Sr₂BeO₃ [C2/c, #15] was studied in DFT-r2SCAN, where its shear modulus equals 45 GPa and its tensile modulus equals 114 GPa.
Within DFT-r2SCAN, HfVH₄ [P4/mmm, #123] is found to have a shear modulus of 71 GPa and a tensile modulus of 183 GPa.
BaZr₂F₁₀ [C2/c, #15] was studied in DFT-r2SCAN, where its shear modulus equals 16 GPa and its tensile modulus equals 42 GPa.
Sm₂CoGa₈ [P4/mmm, #123] was studied in DFT-r2SCAN, where its shear modulus equals 54 GPa and its tensile modulus equals 134 GPa.
Na₃Ca₃AlAs₄ [P6₃mc, #186] was studied in r2SCAN+rVV10, where its shear modulus equals 24 GPa and its tensile modulus equals 60 GPa.
Within r2SCAN+rVV10, Fe(C₄H₈O₂)Cl₂·2H₂O [P2₁/c, #14] is found to have a shear modulus of 10 GPa and a tensile modulus of 26 GPa.
Ta₄MoC₄ [I4/m, #87] was studied in DFT-r2SCAN, where its shear modulus equals 196 GPa and its tensile modulus equals 480 GPa.
Within DFT-r2SCAN, La₃Al₂Ge₂ [Immm, #71] is found to have a shear modulus of 46 GPa and a tensile modulus of 112 GPa.